Task: estimate the r2SCAN meta-GGA result for a carbon interstitial (C_i) in ordered Ga0.75Al0.25P [P-43m] (alloy with an ordered atomic arrangement).
Answer: shortest C–P separation, defect charge +2 1.75 Å, shortest C–P separation, defect charge +1 1.77 Å, shortest C–P separation, defect charge 0 1.70 Å and shortest C–P separation, defect charge -1 1.75 Å